polar orthorhombic (Pca21) HfO2 with Y on 6.25% of the cation sites, Ce on 3.12% of the cation sites and compensating vacancies on 1.56% of the O sites (stress-free, one quasi-random Hf29Y2CeO63 cell, single domain, axis 1 the long one and 3 along the polarization as counted from fluorite) was studied in r2SCAN+rVV10 (remark: not checked against measurements), where its second-order elastic constant C44 equals 89 GPa, its second-order elastic constant C55 equals 86 GPa and its second-order elastic constant C66 equals 120 GPa.